Formula & Space group & System & Method & Remark & Result \\
\hline
ferroelectric TaLiO$_3$ & - & ruthenium interstitial ($\mathrm{Ru_{i}}$) & HSE06 & a lower state may be missing; this method missed its lab check on levels & spectral width of the emission at T = 300 K (h⁺ capture, initial q = +2) 0.66 eV \\
vapor-phase ligand metathesis of MoO$_2$Cl$_2$ with SiH$_2$Cl$_2$ giving MoH(O)$_2$Cl and SiHCl$_3$ & - & - & transition-state theory with Eckart tunneling on r2SCAN-D4//ωB97X-D3(BJ) & not checked against measurements & log10 rate constant (cm3 molecule-1 s-1, 100 °C, high-P limit) -29.0; log10 rate constant (cm3 molecule-1 s-1, 200 °C, high-P limit) -26.1; log10 rate constant (cm3 molecule-1 s-1, 300 °C, high-P limit) -24.1; log10 rate constant (cm3 molecule-1 s-1, 400 °C, high-P limit) -22.8 \\
InAs & - & lithium interstitial ($\mathrm{Li_{i}}$), Δμ$_i$ = 0 for all elements, relative to the elemental phases & rev-vdW-DF2 with HSE06 band edges & a lower state may be missing; not checked against measurements & formation energy with the Fermi level at midgap -1.11 eV; equilibrium charge state for a mid-gap Fermi level 1 e \\
gas-phase bond fission of PdF$_4$ yielding PdF$_3$ + F & - & - & ωB97M-V//ωB97X-D3(BJ) & not checked against measurements & BDE(0 K) 1.41 eV \\
gas-phase reaction SeCl(OSiMe3) → SeCl + OSiMe3 & - & - & ωB97M-V//PBE0-D3(BJ) in PySCF & not checked against measurements & enthalpy of bond dissociation at 298 K 277.7 kJ mol⁻¹ \\
gaseous W(CO)5(NCMe) & - & name: (acetonitrile)pentacarbonyltungsten & binary-encounter-Bethe (BEB) theory on Hartree-Fock orbitals with an ωB97M-V threshold & not checked against measurements; its ionization threshold is unsure; Hartree-Fock's electronic state may differ from DFT's & peak total electron-impact ionisation cross-section 25.0 Å²; peak position of the electron-impact ionization cross section 84 eV \\
Cu at an Al site of the [001] Σ5 (310) symmetric tilt grain boundary in θ-CuAl$_2$ & - & substituting on the most open Al site, one antisite atom per 0.91 nm² & r²SCAN & not checked against measurements & E$_{seg}$ relative to a substitutional site in bulk CuAl$_2$ (negative if bound) -0.32 eV \\
Rb–Pt pair (neutral atoms, isolated) & - & lowest electronic state found, relative to the separated-atom limit & scalar-relativistic CCSD(T) & not checked against measurements & potential energy of interaction with the atoms 0.5 Å apart 3378.4 eV; potential energy of interaction with the atoms 0.6 Å apart 1797.3 eV; potential energy of interaction with the atoms 0.7 Å apart 1038.5 eV; potential energy of interaction with the atoms 0.8 Å apart 627.1 eV; potential energy of interaction with the atoms 0.9 Å apart 383.3 eV; potential energy of interaction with the atoms 1 Å apart 236.1 eV \\
monolayer MoS2, with one top S in 16 missing & - & etch step Cl2(g) → Cl (held as an anion, near the surface but with no covalent bond to it) + Cl (on 3 Mo) (Cl2 breaking its Cl-Cl bond), 1.40 nm² cell & r2SCAN+rVV10 & - & ZPE correction to the reaction energy (separated reactants → product) 0.04 eV \\
aqueous [Sn(C2H4O7P2)(H2O)2]²⁻ & - & distorted seesaw, singlet, ligand bound by 2 phosphoryl O, protonated at alcohol O; ligand, in any protonation state: 1-hydroxyethane-1,1-diphosphonate & ωB97M-V/SMD//B3LYP-D4 with no outer waters & - & intrinsic atomic orbital (IAO) charge of the Sn atom 1.09 e; intrinsic atomic orbital charge on the 1-hydroxyethane-1,1-diphosphonate ligand -3.13 e; IAO group charge averaged over the water ligands 0.02 e; IAO charge on the most positive H 0.410 e \\
gas-phase reaction ZrH4 + NH3 → ZrH3(NH2) + H2 & - & - & ωB97M(2)//PBE0-D3(BJ) & not checked against measurements; the reactants first form a complex; the barrier from the reactants' complex may be much higher & enthalpy of activation, ΔH‡, at T = 298 K for a single step, with separated reactants as the zero of enthalpy -24.5 kJ mol⁻¹ \\
am-InGaZnO$_4$ & - & Ga atom (bonded to 4 O; 3.29 Å from the defect) at an O vacancy (charge 0; the missing O was bonded to 2 In, 1 Ga and 1 Zn; nearest metals In at 1.8 Å, Zn at 1.9 Å, Ga at 2.2 Å, In at 2.7 Å and Zn at 3.2 Å) & HSE06 on r2SCAN geometries & such values missed their lab check; a learned potential made the glass & NQCC C_Q for Ga-71 21.7 MHz \\
clean TiN (100) facet & - & MoCl5 adsorbed on a full inhibitor layer of 1,3-dimethylimidazol-2-ylidene (bound by IMe → C5H7N2* + ½ H2; 3.4 per nm²), in-plane cell area 1.78 nm², pressure of the gas 10 Pa & transition-state theory on r2SCAN+rVV10 & not checked against measurements; with estimated vibrations & common logarithm of the fraction of sites occupied by the intact molecule at equilibrium at 400 °C, disregarding reactions 0.0 \\
loss of OH from AcOH to give CH$_3$CO in the gas phase & - & parent molecule: acetic acid & ωB97M-V//ωB97X-D3(BJ) & not checked against measurements & BDE(0 K) 4.66 eV \\
isolated slab with 8 metal-atom layers built from bulk P21/c ZrO$_2$ in the (110) orientation & - & 1×2 in-plane supercell, unpassivated & r2SCAN+rVV10 & not checked against measurements & E$_{surf}$ (mean of both faces) 1.71 J/m2; energy above the bulk monoclinic (P21/c) polymorph 514.1 meV per cation; magnitude of the vacuum-level step across the film 0.00 eV \\
wurtzite GaN with Sr on 12.5% of the cation sites and Sn on 12.5% of the cation sites & - & stress-free, one quasi-random Ga36Sr6Sn6N48 cell & r2SCAN+rVV10 & not checked against measurements; the gap is narrow, which makes responses unsure & static dielectric constant perpendicular to c at fixed strain 11.45; static k value along c at fixed strain 12.42 \\
NiCl$_2$(10$\bar{1}$4) surface with one added formula unit of NiCl$_2$ & - & reaction Ni(CH3)* + Cl* + CH4(g) → Ni(CH3)2* + HCl(g) at the added Ni atom (originally bonded to 4 Cl), in-plane supercell area: 1.44 nm2 & rev-vdW-DF2//r2SCAN+rVV10 & not checked against measurements; another spin state is close in energy & ligand uptake energy (negative = exothermic) 1.23 eV \\
La-substituted m-phase ZrO$_2$ (P21/c) with a La cation fraction of 6.25% and a compensating O-vacancy fraction of 1.56% & - & Zr$_{30}$La$_2$O$_{63}$ SQS supercell, one configuration, matched to the polar phase's (111) plane at -3% biaxial strain, own lowest-energy orientation & PBEsol & not checked against measurements & smallest of the three pseudocubic lattice parameters 5.108 Å; intermediate pseudo-cubic cell parameter 5.157 Å; longest edge of the pseudocubic cell 5.315 Å \\
N DB with three Ga back bonds near the SiO$_2$/GaN interfaces on the polar faces & - & 1.0 Å into the GaN from interface 2, the N face, (000-1), of GaN against SiO2, total charge 0, reaction: N• + H2 → N-H + H & r2SCAN+rVV10 & one path at one site in one model; the reactants have a lower arrangement; the products have a lower arrangement; not checked against measurements & reaction energy -0.55 eV \\
CuAu-I ordered In$_{0.5}$Ga$_{0.5}$As & - & gallium-site vacancy ($\mathrm{V_{Ga}}$), atomically ordered alloy, global-minimum geometry for each charge state q & DD-r2SCAN & not checked against measurements & lowest principal value of the elastic dipole tensor for q = -3, E$_F$ = E$_{VBM}$ (positive = expansive) -6.8 eV; intermediate principal value of the force dipole tensor (elastic dipole, positive for dilation of the crystal) in the -3 charge state, E$_F$ at the valence band top -6.8 eV; highest elastic dipole principal value for the defect with charge -3, Fermi level at the top of the valence band (expansion positive) -1.3 eV \\
gas-phase reaction CuCl(OH2) → CuCl + H2O & - & - & a collision-limit estimate on ωB97M(2)//PBE0-D3(BJ) & not checked against measurements & upper bound on log10(k∞/s⁻¹) at 200 °C 2.2; upper bound on log10(k∞/s⁻¹) at 300 °C 4.7; upper bound on log10(k∞/s⁻¹) at 400 °C 6.4 \\
hexagonal Ru & P6$_3$/mmc & free-standing (11$\bar{2}$0) slab, 0.27 nm thick,, 2 ML thick & PBEsol + non-self-consistent spin-orbit coupling on rescaled r2SCAN geometries & functionals differ widely on its moments & DOS at E$_F$ 1.90 states/(eV atom) \\
hydrogen in-diffusion at Cu(110) & - & H areal density 1.8 nm⁻², initial state: most stable surface site, final state: most stable subsurface site no deeper than 2.15 Å, no tunneling & RPBE + harmonic transition-state theory on rescaled rev-vdW-DF2 geometries and vibrations & - & log₁₀ k (T = 200 °C, k in s⁻¹) 3.8; log₁₀ k (T = 300 °C, k in s⁻¹) 5.4; log₁₀ k (T = 400 °C, k in s⁻¹) 6.5 \\
zinc-blende Ge$_{0.5}$Si$_{0.5}$ & - & phosphorus substitutional on germanium ($\mathrm{P_{Ge}}$), ordered model, q = +1, n$_{def}$ = 1×10²⁰ cm⁻³, without phonon-carrier scattering & r2SCAN + T-matrix and Boltzmann transport & this method missed its lab check on dopants that give free carriers; the real, disordered material conducts heat much less well & average inverse relaxation time for phonon-defect scattering at 0.5 THz 0.0035 ns⁻¹; average inverse relaxation time for phonon-defect scattering at 1 THz 0.056 ns⁻¹; average inverse relaxation time for phonon-defect scattering at 1.5 THz 0.30 ns⁻¹; average inverse relaxation time for phonon-defect scattering at 2 THz 1.1 ns⁻¹; average inverse relaxation time for phonon-defect scattering at 3 THz 15 ns⁻¹; average inverse relaxation time for phonon-defect scattering at 4 THz 53 ns⁻¹ \\
β-Si$_3$N$_4$ & - & pair made of a germanium substitutional on silicon and a carbon substitutional on nitrogen ($\mathrm{Ge_{Si}}$–$\mathrm{C_{N}}$), charge -1, on the N site with 3 Si at 1.73 to 1.74 Å, atom: C with 2 Si at 1.73 Å and 1 Ge at 1.80 Å, part of the defect & r²SCAN & - & net Bader charge on C in the ground state -2.41 e \\
gaseous C2H5I⁻ & - & doublet, in loosely held pieces, anion of: iodoethane & ωB97X-D3(BJ) & - & shortest C–H distance 1.084 Å; carbon–carbon distance 1.487 Å \\
Si & - & pair made of a substitutional zinc dopant and a substitutional germanium dopant ($\mathrm{Zn_{Si}}$–$\mathrm{Ge_{Si}}$), charge -1, spin 1/2, about Cs symmetry, nucleus: Si with 3 Si at 2.33 to 2.36 Å and 1 Zn at 2.35 Å, 3.88 Å from the atom with the most spin, mean of 2 alike & HSE06 & sensitive to the k-mesh; the isotropic part lacks core polarization & ²⁹Si Fermi contact term -11.2 MHz; anisotropic ²⁹Si hyperfine constant b (A∥ = a + 2b) -4.15 MHz \\
amorphous indium gallium zinc oxide with an atomic ratio of In:Ga:Zn = 2:1:1 & - & Ga atom (neighbours O at 1.78, 1.79 and 1.82 Å; H at 1.71 Å; nearest metal In at 3.14 Å; 1.71 Å from the defect) at an O vacancy holding one H (charge +1; as H on metal; the missing O was bonded to 3 In and 1 Ga; nearest metals In at 2.0 Å, Ga at 2.0 Å, In at 2.7 Å, In at 3.3 Å and Ga at 3.6 Å) & r²SCAN & not checked against measurements; a learned potential made the glass; without the cell's charged background, about 0.2 eV higher per unit of positive charge; with the core hole its sign may differ & initial-state contribution to the Ga 1s binding energy shift from the average over Ga atoms in the defect-free film 0.06 eV; initial-state Ga 1s core-level binding energy shift relative to the same atom in the defect-free structure 0.28 eV \\
atomic P adsorbed on Ni/Si-terminated NiSi(010) (axes b < a < c) & - & - & rev-vdW-DF2 & this method missed its lab check & formation energy relative to PH$_3$(g) and H$_2$(g) -1.43 eV \\
CO adsorbed on Co/Si-terminated CoSi$_2$(110) & - & periodic surface cell of 1.21 square nanometres & harmonic free energies on RPBE//rev-vdW-DF2 & not checked against measurements; rough, and ignores reactions & equilibrium surface density of the adlayer, 200 °C, 10 Pa CO 4.9 per nm²; equilibrium surface density of the adlayer, 300 °C, 10 Pa CO 4.9 per nm²; equilibrium surface density of the adlayer, 400 °C, 10 Pa CO 0.0 per nm² \\
the gas-phase reaction Ti(C5Me5)(NH2)3 → Ti(C5Me5)(NH2)2 + NH2 & - & - & a collision-limit estimate on PBE0-D3(BJ) & not checked against measurements & upper bound on log10(k∞/s⁻¹) at 200 °C -15.5; upper bound on log10(k∞/s⁻¹) at 300 °C -9.5; upper bound on log10(k∞/s⁻¹) at 400 °C -5.4 \\
SiC (polytype 4H, P63mc) with 7.6×10²⁰ cm⁻³ of Te impurities at 1.56% occupancy of the Si sublattice & - & periodic neutral impurity centers of 3m symmetry, hexagonal site with a first shell of 4 C, pristine r2SCAN lattice vectors, non-SOC calculation & TASK on r2SCAN geometries & not checked against measurements; another form is close in energy, and other methods may prefer it; other states lie between the host-like edges & computed doping-induced change in the separation of the host-like conduction and valence band edges 0.017 eV \\